Simulation summary

Calculations on TiNbGe (space group Pmmn) with PET-OMAD-S (machine-learned potential) (remark: without LO-TO splitting) yield a top optical phonon of 282 cm-1.
With HSE, we obtain for BaInGa3 (space group I-4m2) (remark: without LO-TO splitting) a top optical phonon of 208 cm-1.
Calculations on NaAgPtCl6 (space group P312) with SevenNet-0 (machine-learned potential) (remark: without LO-TO splitting) yield a top optical phonon of 331 cm-1.
Calculations on Na3AgI3Br (space group Pm-3m) with vdW-DF-cx (remark: without LO-TO splitting) yield a top optical phonon of 180 cm-1.
Calculations on SrZnC2O6 (space group R-3) (-0.75% biaxial strain in the (10-10) plane) with r²SCAN (remark: without LO-TO splitting) yield a top optical phonon of 1426 cm-1.
With r²SCAN, we obtain for CdZn3Se3Te (space group R3m) (remark: without LO-TO splitting) a top optical phonon of 234 cm-1.
Calculations on K2CdSnS4 (space group I-42m) (+1% biaxial strain in the (110) plane) with r²SCAN (remark: without LO-TO splitting) yield a top optical phonon of 352 cm-1.
Calculations on C49 titanium disilicide (space group Cmcm) with r²SCAN (remark: without LO-TO splitting) yield a top optical phonon of 474 cm-1.
Calculations on In2Al2NSb3 (space group R3m) with MACE-MPA-0 (machine-learned potential) (remark: without LO-TO splitting) yield a top optical phonon of 678 cm-1.
Calculations on BaFe2C2 (space group I4/mmm) (-3% biaxial strain in the (001) plane) with MACE-MPA-0 (machine-learned potential) (remark: without LO-TO splitting) yield a top optical phonon of 555 cm-1.
With r²SCAN, we obtain for LaGaSe2 (space group P21) (remark: without LO-TO splitting) a top optical phonon of 223 cm-1.
With GGA-PBEsol, we obtain for ordered Ta0.5Nb0.5Cr2 (space group F-43m) (remark: without LO-TO splitting) a top optical phonon of 418 cm-1.
With GGA-PBEsol, we obtain for LaScGa2 (space group P4/mmm) (+0.5% uniaxial strain along [001]) (remark: without LO-TO splitting) a top optical phonon of 201 cm-1.
With r²SCAN, we obtain for ordered Cd0.25Hg0.25Zn0.5Se (space group P3m1) (at 4 GPa) (remark: without LO-TO splitting) a top optical phonon of 246 cm-1.
With GGA-PBEsol, we obtain for Rb2PdF3Cl (space group Amm2) (+4.5% shear strain between [001] and [010]) (remark: without LO-TO splitting) a top optical phonon of 511 cm-1.
Calculations on Ti2Au3 (space group P4/nmm) with GGA-PBEsol (remark: without LO-TO splitting) yield a top optical phonon of 289 cm-1.